DFT results

We ran PBEsol + harmonic transition-state theory on rescaled r2SCAN geometries and vibrations on F migration by the interstitial mechanism in Nb4N3 (I4/mmm) (at rest F takes a site of N and pushes that atom out, in the fastest direction, nearly isotropic, under 1 bar of F2, as if the solution stayed dilute and no compound formed) (remark: not checked against measurements; the lowest interstitial has a host atom off its site, which may take a high barrier to reach; beyond the dilute limit, so only a formal value) and found that its common logarithm of the permeability coefficient in atoms per metre per second at 100 °C is -12.3, its common logarithm of the permeability coefficient in atoms per metre per second at 400 °C is 1.4 and its common logarithm of the permeability coefficient in atoms per metre per second at 800 °C is 7.8.
We ran r2SCAN + harmonic transition-state theory on interstitial F diffusion in ZrB2 (No. 191) (fastest direction, in the (001) plane, at 1 bar F2, assuming a dilute solution and no compound formation) (remark: not checked against measurements) and found that its common logarithm of the permeability coefficient in atoms per metre per second at 100 °C is -36.2, its common logarithm of the permeability coefficient in atoms per metre per second at 400 °C is -12.2 and its common logarithm of the permeability coefficient in atoms per metre per second at 800 °C is -1.0.
We ran PBEsol + harmonic transition-state theory on rescaled r2SCAN geometries and vibrations on S migration by the interstitial mechanism in ScAl (Pm-3m) (under 1 bar each of H2S and H2, as if the solution stayed dilute and no compound formed) (remark: not checked against measurements; the whole cell distorts at a saddle, so it may depend much on the cell's size; beyond the dilute limit, so only a formal value) and found that its common logarithm of the permeability coefficient in atoms per metre per second at 100 °C is 10.5, its common logarithm of the permeability coefficient in atoms per metre per second at 400 °C is 14.7 and its common logarithm of the permeability coefficient in atoms per metre per second at 800 °C is 16.8.
When interstitial I diffusion in HfN (No. 225) (lowest-energy state has I occupying a N site with that N displaced, I2 partial pressure 1 bar, assuming dilute solution and no compound) is calculated with PBEsol + harmonic transition-state theory on rescaled r2SCAN geometries and vibrations (remark: not checked against measurements; the lowest interstitial has a host atom off its site, which may take a high barrier to reach; the small cell strains the interstitial, raising its energy; the small cell strains the saddle, raising its energy; a lower path may have been missed; reaching this path from the most stable site may cost more), the common logarithm of the permeability coefficient in atoms per metre per second at 100 °C is -218.3, the common logarithm of the permeability coefficient in atoms per metre per second at 400 °C is -113.2 and the common logarithm of the permeability coefficient in atoms per metre per second at 800 °C is -64.3.
We ran PBEsol + harmonic transition-state theory on rescaled r2SCAN geometries and vibrations on interstitial S diffusion in VSi2 (No. 180) (in-plane (001) diffusion, fastest direction, S kicking out Si, 1 bar H2S / 1 bar H2, dilute-solution limit without compound formation) (remark: not checked against measurements; an unconverged hop may be higher; reaching this path from the most stable site may cost more) and found that its common logarithm of the permeability coefficient in atoms per metre per second at 100 °C is -56.6, its common logarithm of the permeability coefficient in atoms per metre per second at 400 °C is -22.9 and its common logarithm of the permeability coefficient in atoms per metre per second at 800 °C is -7.2.
When interstitial P diffusion in Co (No. 225) (ferromagnetic state, at 1 bar PH3 and 1 bar H2, dilute-solution approximation, ignoring compound formation) is calculated with PBEsol + harmonic transition-state theory on rescaled RPBE geometries and vibrations (remark: not checked against measurements), the common logarithm of the permeability coefficient in atoms per metre per second at 100 °C is -5.6, the common logarithm of the permeability coefficient in atoms per metre per second at 400 °C is 7.5 and the common logarithm of the permeability coefficient in atoms per metre per second at 800 °C is 13.8.
When Cl migration by the interstitial mechanism in Ni3Si (Pm-3m) (under 1 bar each of HCl and H2, as if the solution stayed dilute and no compound formed) is calculated with r2SCAN+rVV10 + harmonic transition-state theory on rescaled r2SCAN geometries and vibrations (remark: not checked against measurements; the small cell strains the interstitial, raising its energy; the small cell strains the saddle, raising its energy; reaching this path from the most stable site may cost more), the common logarithm of the permeability coefficient in atoms per metre per second at 100 °C is -86.0, the common logarithm of the permeability coefficient in atoms per metre per second at 400 °C is -40.0 and the common logarithm of the permeability coefficient in atoms per metre per second at 800 °C is -18.6.